{"compound": "Sn4SSe7", "space_group": "Cm", "system": "2D form, 2-layer stack", "method": "SCAN", "orientationally averaged effective hole mass (harmonic average) [m_e]": 0.347}